hexagonal La2O3 (P-3m1), Si on La's site, charge 0, spin 1/2, about Cs symmetry, nucleus: La with 7 O at 2.39 to 2.85 Å, with the most spin, mean of 2 alike by r²SCAN on HSE06 geometries (remark: hardly checked against measurements for such a metal; this charge is never the stable one; probably depends on the cell's size; the orbital term is left out, and may be large; the isotropic part lacks core polarization) → ¹³⁹La isotropic hyperfine coupling constant 38.3 MHz, anisotropic ¹³⁹La hyperfine coupling constant b (A∥ = a + 2b) 10.0 MHz